Simulation summary

[HSE06] AuCuSeS₃ (001) (P2₁/m, #11), 7.6 Å thin film: VBM depth below vacuum = 5.66 eV
[r2SCAN] CsPb₂F₅ (100) (I4/mmm, #139), 9.4 Å thin film (remark: doubtful: the cells may differ in a second way, such as a distortion that only some of them made, so their differences needn't come from the stated change): VBM depth below vacuum = 5.90 eV
[PBEsol] Sn2BiSbSe5 (Cm), (010) surface, 8.8 Å film: VBM depth below vacuum = 4.58 eV
[HSE06] SrMgH4 (Cmc21), (010) surface, 6.6 Å film: VBM depth below vacuum = 5.94 eV
[LDA] CdHg₃Se₂Te₂ (112̄0) (R3m, #160), 4.5 Å thin film: VBM depth below vacuum = 5.43 eV
[HSE06] CaCuBi (101̄0) (P6₃mc, #186), 8.0 Å thin film: VBM depth below vacuum = 4.25 eV
[PBEsol] Ba₂CN₂Br₂ (010) (C2/m, #12), 4.6 Å thin film: VBM depth below vacuum = 5.06 eV
[r2SCAN+D3(BJ)] CuBiO₂ (010) (C2/m, #12), 5.4 Å thin film: VBM depth below vacuum = 4.45 eV